Computed values

r²SCAN run on BeAg2SiTe4 (I-4) finished: hole mass (harmonic mean over directions) = 0.273 m_e
rVV10 run on PCl₃ (P-1) (remark: doubtful) finished: hole mass (harmonic mean over directions) = 1.552 m_e
r2SCAN+D3(BJ) run on W₄SeS₃Te₄ (Cm) finished: hole mass (harmonic mean over directions) = 1.164 m_e, highest zone-centre vibration of the computed cell = 388.4 cm⁻¹, energy of mixing from WSeTe and WSTe in the Pm structure = 2.678 meV/atom
r²SCAN run on NaLi2N9 (C2/m) (remark: doubtful) finished: hole mass (harmonic mean over directions) = 2.050 m_e